With LDA, we obtain for the (100) facet of AgCa (#63) (4.0 Å film) (remark: doubtful: it includes the strain energy of another functional's geometry) a specific surface energy of 0.98 J m⁻².
Calculations on the (11-20) facet of NbSiC₂ (#160) (6.4 Å film) with PBEsol yield a conduction band minimum below the vacuum level of 4.11 eV.
With PET-MAD-S 1.6 (machine-learned potential), we obtain for the (11-20) surface of MgGeN2 (P3m1) (9.6 Å film) a specific surface energy of 1.24 J m⁻².
Calculations on the (100) surface of HfZrSi2 (P21/c) (12.2 Å film) with PBE yield a computed electronic band gap of 0.00 eV.